First-principles data

* GaAl7N8 (Cm), Ru on Al's site, an ordered alloy, on the 4b site with 4 N neighbours at a mean 1.89 Å: r2SCAN Bader charge of the Ru atom (defect charge +3) 1.65 e, Bader charge of the Ru atom (defect charge +2) 1.47 e, Bader charge of the Ru atom (defect charge +1) 1.26 e, Bader charge of the Ru atom (defect charge 0) 1.03 e, Bader charge of the Ru atom (defect charge -2) 0.36 e
* gaseous CuH2, name: copper dihydride: binary-encounter-Bethe (BEB) theory on Hartree-Fock orbitals with an ωB97M-V threshold (remark: not checked against measurements; its ionization threshold is unsure; Hartree-Fock's electronic state may differ from DFT's) total electron-impact ionization cross section at 10 eV 0.0101 Å², total electron-impact ionization cross section at 12 eV 0.228 Å², total electron-impact ionization cross section at 15 eV 0.850 Å², total electron-impact ionization cross section at 20 eV 1.74 Å², total electron-impact ionization cross section at 30 eV 2.94 Å², total electron-impact ionization cross section at 50 eV 3.82 Å²
* gas-phase reaction e + PN → P⁺ + N + 2e, parent molecule: phosphorus mononitride: ωB97M-V//ωB97X-D3(BJ) (remark: not checked against measurements) thermochemical threshold energy at 0 K 16.53 eV
* hydroxylated m-HfO2(-111) (2.3 terminal OH nm⁻², 2.3 bridging OH nm⁻²), reaction O-H* + HfCp(NMe2)3 → O-Hf(C5H5)(NMe2)2* + HNMe2 (first ligand exchange), 1.31 nm² slab cell: RPBE//r2SCAN+rVV10 (remark: not checked against measurements) adsorption energy before reaction (negative if bound) 2.41 eV, reaction energy (from the separated reactants to the separated products, at the best site found) -0.43 eV
* β-Si3N4 (P63/m), vacancy of N next to a vacancy of Si, charge 0, spin 1/2, on the N site with 3 Si at a mean 1.73 Å, about Cs symmetry, nucleus: Si with 4 N at 1.63 to 1.77 Å, 4.28 Å from the atom with the most spin, mean of 2 alike: DD-PBE0 on HSE06 geometries net spin on the atom (in its Voronoi cell) 0.002 electrons
* monoclinic (P21/c) HfO2 with Mg on 3.12% of the cation sites and compensating vacancies on 1.56% of the O sites, clamped to the polar phase's (111) plane at -3% biaxial strain, in its own lowest orientation, one quasi-random Hf31MgO63 cell: r2SCAN+rVV10 (remark: the monoclinic phase is strongly distorted) volume per cation site 33.67 Å³, mean in-plane stress (positive if tensile) -5.7 GPa
* bare (110) face of tungsten, reaction Mo(C6H6)2 → C12H11Mo* + H* (by C-H scission) at a full inhibitor layer of acetylacetone (enol) (bound by Hacac → C5H7O2* + ½ H2; 2.7 per nm²), less one molecule per cell,, 1.48 nm² slab cell, gas phase at 10 Pa: transition-state theory on rev-vdW-DF2//r2SCAN+rVV10 (remark: not checked against measurements; a spectator ligand has slipped on or left its metal; a structure isn't fully relaxed; other bonds change too; with estimated vibrations) log10 of the reaction probability per collision (250 °C) 0.0
* rutile-type TiO2 with 1 Al and 1 Ta substituted on the Ti sublattice per 8-formula-unit cell, lowest-energy config. found, (110) film, -2% biaxial strain, SG Cm, ideal rutile axes a ≤ b, single-domain, 0 K, const. strain: PBEsol (remark: the same calculation in r2SCAN+rVV10 missed its lab check; for one orientation of the dopants; the cell is polar, so this may be a frozen ferroelectric's response; undoped rutile TiO2 comes out much too soft) lowest principal static permittivity 39.0, middle principal static permittivity 56.0, highest principal static permittivity 94.5